Calculations on a neutral Bi vacancy in ScZrBi (I4/mmm) (30-atom cell) with r²SCAN yield an avg. 1NN radial relaxation around the defect (+ outward, − inward) of -0.047 Å and a maximum change in position of a host atom of 0.109 Å. Calculations on delafossite PdCoO2 (R-3m) with GGA-PBEsol yield a density of states within about 0.4 eV of the Fermi energy of 0.320 states/eV per atom. With r²SCAN, we obtain for a Fe-for-Co substitution (Fe(Co)) in ScRu2CoGa4 (R-3m) (1 of 4 replaced) a substitution energy of 0.8 eV. With HSE, we obtain for the neutral In vacancy (V(In)) in Fe6ZnInN2 (Fm-3m) (relative to the pure elements, supercell of 40 atoms) (remark: doubtful: it includes the strain energy of another functional's geometry) a formation enthalpy of 0.7 eV. With r2SCAN+rVV10, we obtain for the (100) surface of LaNiGeN (P4/nmm) (5.7 Å film) a calculated electronic band gap of 0.0 eV. With GGA-PBEsol, we obtain for Sc4PdCu2Ga (R-3m) a density of states within about 0.2 eV of the Fermi energy of 0.756 states/eV per atom, a polycrystalline shear modulus in the Voigt-Reuss-Hill approximation of 42.58 GPa, a VRH Young's modulus of 112.1 GPa, a C11 of 165.8 GPa, a C12 of 76.85 GPa and a C13 of 61.62 GPa. Calculations on Li2ReBr6 (P-31m) with rVV10 (remark: not the ground state) yield a net magnetic moment μ of 0.3 μB per atom. Calculations on Sc6Rh5Ge (Immm) with HSEsol yield a density of states within about 0.4 eV of the Fermi energy of 0.341 states/eV per atom. Calculations on BaIn2Sb (P4mm) with vdW-DF3-opt2 yield a density of states within about 0.4 eV of the Fermi energy of 0.304 states/eV per atom. With M06-SX, we obtain for InSiTe3 (P-31m) a calculated max. energy gap near EF of 1.109 eV and a calculated energy of the lowest unoccupied state relative to the highest occupied state of 1.109 eV. With GGA-PBEsol, we obtain for ordered LaCsSe0.25S0.75Te (R3m) an ε∞ (isotropic average) of 5.900 and a long-wavelength index of refraction (isotropic average) of 2.429. Calculations on a (10-10) slab of Y6FeSn2 (P-62m) (13.9-Å-thick slab) with vdW-DF2 yield a net magnetic moment μ of 0.0 μB per atom.